DFT results

At the r2SCAN level, the (230) surface of GaAl3N4 (Pmn21) shows a γ_surf of 2.35 J m-2. At the r2SCAN+U+rVV10 level, the (012) face of cupric oxide (CuO) (P-1, no. 2) (remark: may be polar) shows a γ_surf of 1.48 J m-2. According to r2SCAN+D4, Bi2Au5Sb4 (130) (C2/c, no. 15) has a γ_surf of 0.56 J m-2. According to r2SCAN, the (13-1) surface of Fe2Pd5Pt2 (C2/m) has a γ_surf of 1.58 J m-2. According to r2SCAN, GaPt2Si3 (01-12) (R3m, no. 160) has a γ_surf of 0.95 J m-2. According to r2SCAN, CaAs2O6 (100) (C2/c, no. 15) has a γ_surf of 0.64 J m-2. According to PBEsol, the (201) surface of PtGe3O8 (C2/m) has a γ_surf of 1.29 J m-2. According to r2SCAN+rVV10, the (30-2) face of niobium oxytriiodide (NbOI3) (C2, no. 5) has a γ_surf of 0.14 J m-2. At the r2SCAN level, WAlO4 (110) (C2/m, no. 12) shows a γ_surf of 1.63 J m-2. At the r2SCAN+rVV10 level, Bi2Mg5Te2 (118) (P42/nmc, no. 137) shows a γ_surf of 0.49 J m-2. At the r2SCAN level, the (130) face of sodium tellurate (Na2TeO4) (Pbcn, no. 60) shows a γ_surf of 0.63 J m-2. According to r2SCAN+rVV10, the (101) surface of TlPO2F2 (Cmcm) (remark: perhaps lowered by a distortion) has a γ_surf of 0.34 J m-2. At the r2SCAN level, WNb35N18 (11-1) (Cm, no. 8) shows a γ_surf of 2.78 J m-2. In experiments on MgO (Fm-3m), the mean surface energy is 1.2 J/m² (approximate experimental value). According to r2SCAN, the (21-30) face of magnesium oxide (MgO) (P63/mmc, no. 194) has a γ_surf of 1.85 J m-2. According to r2SCAN, Ti2Sc3B4N3 (10-10) (P63mc, no. 186) has a γ_surf of 2.87 J m-2. According to r2SCAN, Ni2CoV (001) (Cmcm, no. 63) has a γ_surf of 2.53 J m-2. At the r2SCAN level, Ti4Ge3Sb5 (201) (P-42m, no. 111) shows a γ_surf of 1.00 J m-2. According to r2SCAN, SnBeZnSiN4 (010) (Pc, no. 7) has a γ_surf of 1.79 J m-2. At the r2SCAN+rVV10 level, half-Heusler SnPtZr (110) shows a γ_surf of 2.15 J m-2. At the r2SCAN level, Pd6Mn2B (100) (Fm-3m, no. 225) shows a γ_surf of 1.68 J m-2. According to r2SCAN, the (10-17) surface of AcThB4C2 (R-3m) has a γ_surf of 1.49 J m-2. At the r2SCAN level, arsenopyrite-type FeAsSe (11-1) (spin polarization neglected) shows a γ_surf of 1.22 J m-2. At the r2SCAN+rVV10 level, the (130) surface of SbC2N2F5 (Cmcm) shows a γ_surf of 0.17 J m-2. According to r2SCAN, ZrTmGe4 (100) (Amm2, no. 38) has a γ_surf of 1.23 J m-2.